When a neutral Hf vacancy in HfPtSe2Te2 [P-3m1] (24-atom cell, from the pure elements) is calculated with rVV10, the formation enthalpy is 3.60 eV. We ran HSE on Sb substituting for Bi in LuBiO3 [Pnma] (25% Sb) and found that its a-axis lattice constant is 6.175 Å, its cell parameter along the b axis is 8.256 Å, its lattice parameter c is 5.649 Å, its average distance from the impurity site to the 3 nearest atoms is 2.020 Å and its ΔV_atom/V_atom is -0.451 %. When Cd substituting for Au in Au [Fm-3m] (1 in 27) is calculated with r²SCAN (remark: doubtful), the density of states N(E) averaged over approximately EF ± 0.4 eV is 0.306 states/eV per atom. When trigonal ordered CsRbK₀.₅Na₀.₅As [P3m1] is calculated with DFT-LDA, the density of states N(E) averaged over approximately EF ± 0.4 eV is 0.651 states/eV per atom. We ran GGA-PBEsol on a neutral Mn-on-Al antisite in Mn4AlGe [Pmc21] (24-atom cell) (remark: doubtful) and found that its density of states N(E) averaged over approximately EF ± 0.4 eV is 0.972 states/eV per atom, its spin polarization ratio near the Fermi energy is 11.92 %, its total spin moment ms of the cell is 24.57 μ_B and its largest single-site spin moment (m_max) is 2.273 μ_B. We ran rVV10 on a neutral Te vacancy in monoclinic ordered HfS₀.₅Se₁.₂₅Te₀.₂₅ [Pm] (vs. pure elements, 48 atoms/cell) (remark: doubtful) and found that its formation enthalpy is 2.27 eV. When a neutral In antisite on the Co site in cubic InCoSb [F4̄3m] (24-atom supercell) is calculated with HSE, the density of states N(E) averaged over approximately EF ± 0.4 eV is 0.278 states/eV per atom. When a neutral Co vacancy in VFeCoGa [F-43m] (32-atom cell, from the pure elements) is calculated with MACE-MPA-0 (machine-learned potential), the formation enthalpy is 0.93 eV. When a neutral Co antisite on the Ag site (next to 2 Co and 6 Sn) in monoclinic CoAg₂CuSn₄ [P2/m] (32-atom supercell) is calculated with r²SCAN, the density of states N(E) averaged over approximately EF ± 0.4 eV is 0.503 states/eV per atom. When trigonal Ta₃Ti₂Ru₇ [P3̄m1] is calculated with r²SCAN, the calculated energy gap is 0.00 eV. We ran r²SCAN+D3(BJ) on a substitutional Nb impurity at the Ga site in beta-GaSe (site fraction 1/16) and found that its a-axis lattice constant is 3.775 Å, its lattice parameter c is 16.05 Å, its average distance from the impurity site to the 4 nearest atoms is 2.531 Å and its ΔV_atom/V_atom is 1.132 %. When a (101̄0)-oriented surface of trigonal In₂S [P31m] (11.4-Å-thick slab) is calculated with GGA-PBEsol, the calculated energy gap is 0.00 eV. We ran vdW-DF3-opt1 on AuNiBi2 [P-3m1] and found that its density of states N(E) averaged over approximately EF ± 0.2 eV is 0.468 states/eV per atom and its average vF is 6.176 10⁵ m/s. We ran PBEsol+SOC on rhombohedral Fe₂Co₂Al [R3̄m] and found that its calculated energy gap is 0.00 eV. We ran r²SCAN+SOC on orthorhombic ordered Zr₂CuAuAl₀.₅Ga₁.₅ [Cmm2] and found that its formation energy from the elements is -0.55 eV atom⁻¹. When Si substituting for P in Ba4Au2AsP [P2/m] (1 in 4) is calculated with r²SCAN, the calculated max. energy gap near EF is 0.263 eV and the calculated energy separation between the highest filled and lowest empty states is 0.263 eV. When LaYbH2O4 [Pm] is calculated with GGA-PBEsol, the cell volume per atom is 11.5 Å³/atom. When a (112̄0)-oriented surface of trigonal Th₂N₂S [P3̄m1] (15.9-Å-thick slab) is calculated with r²SCAN+SOC, the conduction band minimum below the vacuum level is 1.98 eV. We ran optPBE-vdW on a substitutional S impurity at the Se site in rhombohedral RbPt₂Se₃ [R3̄m] (site fraction 1/12) (remark: doubtful: it includes the strain energy of another functional's geometry) and found that its substitution energy is -0.25 eV. When orthorhombic SrPdZn [Pnma] is calculated with r²SCAN, the density of states N(E) averaged over approximately EF ± 0.4 eV is 0.391 states/eV per atom, the modulus of rigidity (Hill average) is 22.70 GPa, the Young's modulus E in the Hill approximation is 60.31 GPa, the Voigt-Reuss-Hill Poisson ratio ν_VRH is 0.328, the longitudinal sound speed in the polycrystalline material is 3.707 km/s and the isotropic aggregate VS is 1.875 km/s. We ran MGGAC on a (112̄0)-oriented surface of hexagonal Fe [P6/mmm] (7.6-Å-thick slab) and found that its density of states N(E) averaged over approximately EF ± 0.2 eV is 0.912 states/eV per atom, its spin polarization ratio near the Fermi energy is -74.13 % and its largest single-site spin moment (m_max) is 2.856 μ_B. When monoclinic RuAg₂SOF₄ [Cm] is calculated with DFT-LDA (remark: doubtful: it includes the strain energy of another functional's geometry), the formation energy from the elements is -1.07 eV atom⁻¹. When a substitutional Fe impurity at the Co site in tetragonal TaNbRu₅Co [P4/mmm] (site fraction 1/4) is calculated with GGA-PBEsol, the a-axis lattice constant is 3.832 Å, the lattice parameter c is 7.574 Å, the average distance from the impurity site to the 12 nearest atoms is 2.687 Å and the ΔV_atom/V_atom is 0.224 %. When a neutral Ru vacancy (site 4 of 4) in Nb3Ru7Ir2 [P-4m2] (48-atom cell) is calculated with MS-B86bl, the density of states N(E) averaged over approximately EF ± 0.4 eV is 0.954 states/eV per atom. We ran HSE on monoclinic Sc₃In₂AlN₆ [Pm] and found that its calculated max. energy gap near EF is 1.945 eV and its calculated energy separation between the highest filled and lowest empty states is 1.945 eV. When tetragonal ordered WGe₀.₂Si₁.₈ [I4mm] is calculated with v2-sregTM, the density of states N(E) averaged over approximately EF ± 0.4 eV is 0.130 states/eV per atom. We ran LDA (VWN) on tetragonal TaAu₄ [I4/m] and found that its density of states N(E) averaged over approximately EF ± 0.4 eV is 0.664 states/eV per atom. When Zn2Hg2S3Se [Pm] is calculated with r²SCAN, the cell volume per atom is 23.3 Å³/atom. We ran N12 on monoclinic ordered GaTe₀.₆₂₅Se₀.₃₇₅ [Pm] (remark: doubtful: it includes the strain energy of another functional's geometry) and found that its formation energy from the elements is -0.41 eV atom⁻¹. When monoclinic Ca₂Pd₂CuGe₃ [Pm] is calculated with GGA-PBEsol, the density of states N(E) averaged over approximately EF ± 0.4 eV is 0.547 states/eV per atom. When a (112̄0)-oriented surface of trigonal Cs₃Cl₂Br [P3̄m1] (12.4-Å-thick slab) is calculated with r²SCAN, the conduction band minimum below the vacuum level is 0.93 eV. We ran r²SCAN+D3(BJ)-ATM on a (110)-oriented surface of tetragonal Mg₂ZnN₂ [I4/mmm] (6.6-Å-thick slab) and found that its conduction band minimum below the vacuum level is 3.21 eV.